{"formula": "gas-phase reaction Si(SiMe3)Cl3 → SiCl3 + SiMe3", "xc": "PBE0-D3(BJ)", "Si-Si distance to the leaving ligand in the reactant [Å]": 2.339, "overall Wiberg-Mayer bond order between the leaving ligand and the rest of the complex": 0.85, "relaxed force constant of the breaking bond [N/m]": 168, "Bader charge of the leaving ligand in the reactant [e]": 0.60, "electronic dissociation energy to frozen fragments [kJ mol⁻¹]": 345}